Computed values

Formula & Symmetry & Case & Method & Monolayer CBM S(p) fraction [%] & Monolayer CBM Sn(s) fraction [%] & Monolayer CBM Sn(p) fraction [%] & Monolayer CBM Te(s) fraction [%] & Monolayer CBM Te(p) fraction [%] \\
\hline
Bi$_{2}$Sn$_{2}$Te$_{2}$S$_{3}$ & #164 & orbitals: Bi S Sn Te & r2SCAN+rVV10 & 0.0 & 0.0 & 41 & 4 & 10 \\